Within RPBE, a substitutional platinum impurity at the rhodium site in tetragonal Al₄CuRh [I422, tetragonal] (1 in every 4 substituted) is found to have an electronic DOS in a window of about ±0.4 eV centered on the Fermi energy of 0.410 states/eV per atom. Within PBEsol, C14 Laves phase Re₂Zr is found to have an electronic DOS in a window of about ±0.4 eV centered on the Fermi energy of 0.936 states/eV per atom. Within PBE, Co2Zn11 [I-43m] (remark: doubtful) is found to have an electronic DOS in a window of about ±0.4 eV centered on the Fermi energy of 0.411 states/eV per atom. Within r2SCAN, a substitutional ruthenium impurity at the iridium site (next to 8 Al, 4 Cu and 2 Ir) in orthorhombic Al₆Cu₂CoIr₃ [Amm2, orthorhombic] (x_Ru = 16.7%) is found to have an electronic DOS in a window of about ±0.4 eV centered on the Fermi energy of 0.326 states/eV per atom. A substitutional nitrogen impurity at the carbon site (next to 3 Hf and 3 W) in rhombohedral W₂Hf₂C₃ [R3̄m, rhombohedral] (1 in every 12 substituted) was studied in r2SCAN+SOC, where its electronic DOS in a window of about ±0.4 eV centered on the Fermi energy equals 0.418 states/eV per atom. Within PBEsol, a neutral nickel antisite on the silicon site (next to 4 Ni) in orthorhombic Ni₃CoSi₈ [Pmmm, orthorhombic] (24 atoms per supercell) is found to have an electronic DOS in a window of about ±0.4 eV centered on the Fermi energy of 0.293 states/eV per atom. Within TPSS, trigonal Ge₂PbC₃ [P3m1, trigonal] is found to have an electronic DOS in a window of about ±0.4 eV centered on the Fermi energy of 0.178 states/eV per atom. A substitutional scandium impurity at the titanium site in 1T-titanium disulphide [P3̄m1, trigonal] (25% Sc-doped, under +3% (0001) epitaxial strain) was studied in LDA, where its electronic DOS in a window of about ±0.4 eV centered on the Fermi energy equals 0.240 states/eV per atom.